First-principles data

PET-OMat-S (machine-learned potential) gives a neutral S-on-Se antisite in In2SeS in Pmn21 (32-atom cell, from the pure elements) (remark: doubtful: it relaxed to a cell whose proportions differ from the given one's by over 8%) a defect formation energy of -0.05 eV. DFT-LDA gives a neutral sulfur-on-molybdenum antisite in TiMoS<sub>3</sub>Se in P3m1, no. 156 (relative to the pure elements, supercell of 24 atoms) (remark: doubtful: it includes the strain energy of another functional's geometry) a defect formation energy of 5.30 eV. PBEsol+D3(BJ) gives neutral lithium at an interstitial site in SiO<sub>2</sub> (silicon dioxide) in P6<sub>3</sub>22, no. 182 (36-atom host supercell, Si-rich regime) (remark: doubtful: it includes the strain energy of another functional's geometry) a defect formation energy of 1.22 eV. DFT (PBE) predicts that a neutral zirconium-site vacancy in Zr<sub>2</sub>N<sub>2</sub>S in P6<sub>3</sub>/mmc, no. 194 (relative to the pure elements, supercell of 40 atoms) (remark: doubtful: it includes the strain energy of another functional's geometry) has a defect formation energy of 10.99 eV. DFT (PBE) predicts that a neutral germanium self-interstitial in zinc-blende SiGe (32-atom host supercell, Si-rich regime) (remark: doubtful) has a defect formation energy of 3.73 eV. DFT (PBEsol) gives a neutral silicon-on-tin antisite in SnSi<sub>5</sub>C<sub>6</sub> in P3m1, no. 156 (relative to the pure elements, supercell of 48 atoms) a defect formation energy of -3.30 eV. PET-OMAD-S (machine-learned potential) predicts that a neutral antimony-site vacancy (site 1 of 2) in CuSb<sub>2</sub>AlTe<sub>5</sub> in P3m1, no. 156 (relative to the pure elements, supercell of 36 atoms) (remark: doubtful: it includes the strain energy of another functional's geometry) has a defect formation energy of 0.39 eV. r2SCAN meta-GGA predicts that a neutral H vacancy in ThCu2H2 in P6/mmm (30-atom cell, from the pure elements) has a defect formation energy of 0.42 eV. PET-OMAD-S (machine-learned potential) predicts that a neutral selenium-site vacancy in Pb<sub>4</sub>SeTe<sub>3</sub> in R-3m, no. 166 (relative to the pure elements, supercell of 32 atoms) has a defect formation energy of 1.99 eV. MACE-MPA-0 (machine-learned potential) predicts that a neutral yttrium-on-aluminum antisite in YAl<sub>2</sub>N<sub>3</sub> in P-3m1, no. 164 (relative to the pure elements, supercell of 24 atoms) has a defect formation energy of 0.01 eV. r2SCAN+D3(BJ) predicts that a neutral sulfur-site vacancy (site 3 of 3) in Mo<sub>2</sub>S<sub>3</sub>Te in P3m1, no. 156 (relative to the pure elements, supercell of 24 atoms) has a defect formation energy of 3.50 eV. MACE-MPA-0 (machine-learned potential) gives a neutral carbon-site vacancy (next to 3 Hf and 3 Mo) in Hf<sub>3</sub>MoC<sub>4</sub> in R-3m, no. 166 (relative to the pure elements, supercell of 32 atoms) a defect formation energy of 0.07 eV. r2SCAN meta-GGA predicts that a neutral tin-site vacancy in GeSnO<sub>4</sub> in P2<sub>1</sub>/c, no. 14 (relative to the pure elements, supercell of 36 atoms) (remark: doubtful: it includes the strain energy of another functional's geometry) has a defect formation energy of 12.14 eV. PET-MAD-S 1.6 (machine-learned potential) gives a neutral S vacancy (site 1 of 2) in Pt5S2Se8 in P1 (30-atom cell, from the pure elements) (remark: doubtful: it includes the strain energy of another functional's geometry) a defect formation energy of 2.19 eV. MACE-MPA-0 (machine-learned potential) gives a neutral antimony-site vacancy (5-fold site) in Sb<sub>2</sub>AsS<sub>2</sub> in C2/m, no. 12 (relative to the pure elements, supercell of 30 atoms) (remark: doubtful: it includes the strain energy of another functional's geometry) a defect formation energy of 0.59 eV. MACE-MPA-0+D3(BJ) (machine-learned potential) predicts that a neutral sulfur-on-selenium antisite (site 4 of 4) in WMoS<sub>2</sub>Se<sub>2</sub> in P1, no. 1 (relative to the pure elements, supercell of 24 atoms) has a defect formation energy of -0.49 eV. r2SCAN meta-GGA predicts that a neutral titanium antisite on the magnesium site in MgTiCo₆C₂ in P4/mmm (40-atom cell, from the pure elements) (remark: doubtful: it includes the strain energy of another functional's geometry) has a defect formation energy of -0.79 eV. vdW-DF-cx predicts that a neutral tin-on-silicon antisite in SnGe<sub>4</sub>Si in P3m1, no. 156 (relative to the pure elements, supercell of 54 atoms) (remark: doubtful: it includes the strain energy of another functional's geometry) has a defect formation energy of -0.12 eV. DFT (PBEsol) predicts that a neutral gallium-site vacancy in β-gallium(III) nitride (32-atom host supercell, N-rich regime) has a defect formation energy of 6.28 eV. DFT (PBE) gives a neutral germanium-on-silicon antisite in Ge<sub>5</sub>Si in P3m1, no. 156 (24-atom host supercell, Si-rich regime) (remark: doubtful) a defect formation energy of -0.12 eV. rev-vdW-DF2 predicts that a neutral Li interstitial in Ge3Si in R-3m (32-atom cell, Ge-rich) (remark: doubtful: it includes the strain energy of another functional's geometry) has a defect formation energy of 0.25 eV. MACE-MPA-0 (machine-learned potential) gives a neutral Cd-on-Se antisite (next to 3 Cd and 1 Zn) in Cd3ZnSe2Te2 in P3m1 (32-atom cell, from the pure elements) a defect formation energy of 2.71 eV. MACE-MPA-0 (machine-learned potential) predicts that neutral hydrogen at an interstitial site in hexagonal gadolinia in P-3m1, no. 164 (30-atom host supercell, O-rich regime) has a defect formation energy of 0.42 eV. r2SCAN meta-GGA gives a neutral nitrogen-site vacancy (next to 4 Ta and 2 W) in Ta<sub>2</sub>W<sub>2</sub>CN<sub>3</sub> in Cmm2, no. 35 (relative to the pure elements, supercell of 32 atoms) a defect formation energy of 3.80 eV.